First-principles data

compound; space group; case; theory; thermoelectric power from the band structure alone for 10¹⁹ electrons/cm³ at 300 K [μV K⁻¹]; conductivity mass of electrons (n = 10¹⁹ cm⁻³, T = 300 K) [mₑ]; N_v*K* (n-type, 10¹⁹ cm⁻³, 300 K); maximum n-type power factor at 300 K (τ = 10 fs) [μW/(cm K²)]; (S²σ)_max for electron doping along the highest-PF axis (CRTA, τ = 10 fs, T = 300 K) [μW/(cm K²)]; thermoelectric power factor (PF) anisotropy ratio, best/worst axis, with electron doping optimized for the best axis (T = 300 K)
Zn2Ge2AsP3; #5; temperature: 300, bands: hse06, doping: 19; Boltzmann transport at a constant relaxation time (r2SCAN's bands fitted to HSE06's, with spin-orbit coupling); -321; 0.39; 5.5; 19.3; 20.2; 1.0
Bi3InTe6; #160; temperature: 300, bands: hse06, doping: 19; Boltzmann transport at a constant relaxation time (r2SCAN's bands fitted to HSE06's, with spin-orbit coupling); -94; 0.17; 1.1; 1.5; 4.9; 1.1